* triclinic BeFe2Br8 (beryllium iron bromide) [P1]: r2SCAN+U+rVV10 net spin moment 0.00 μB/atom
* monoclinic K3GdBr6 (potassium gadolinium bromide) [C2]: r2SCAN+rVV10 net spin moment 0.70 μB/atom
* orthorhombic Ta6CoRh5 intermetallic [Immm]: r2SCAN net spin moment 0.03 μB/atom
* monoclinic Cu3In2Cr4Se12 (copper indium chromium selenide) [C2/m]: r2SCAN net spin moment 0.47 μB/atom
* CoRh2O4 [Fd-3m]: r2SCAN+U net spin moment 0.00 μB/atom
* rhombohedral Rb3U3TiS8 (rubidium uranium titanium sulfide) [R-3m]: r2SCAN+rVV10 net spin moment 0.60 μB/atom
* freboldite (CoSe): r2SCAN net spin moment 0.70 μB/atom
* trigonal CeFr3O8P2 [P-3m1]: r2SCAN+U net spin moment 0.07 μB/atom
* monoclinic Rb2NpSnSe4 (rubidium neptunium tin selenide) [P2/m]: r2SCAN+rVV10 net spin moment 0.00 μB/atom
* LaTi2Pt2 [I4/mmm]: r2SCAN net spin moment 0.00 μB/atom
* monoclinic Fe9Rh3B4 (iron rhodium boride) [Pm]: r2SCAN net spin moment 1.51 μB/atom
* tetragonal Zr3Fe2Ir intermetallic [P4/mmm]: r2SCAN net spin moment 0.20 μB/atom
* tetragonal LaScP (lanthanum scandium phosphide) [I4/mmm]: r2SCAN net spin moment 0.00 μB/atom
* Fr2Hg2F7 [C2/m]: r2SCAN net spin moment 0.00 μB/atom
* trigonal K3Fe2Cl9 (potassium iron chloride) [P-3m1]: r2SCAN+U+rVV10 net spin moment 0.00 μB/atom
* cubic Cu2CrO4 (copper chromium oxide) [Fd-3m]: r2SCAN+U net spin moment 0.00 μB/atom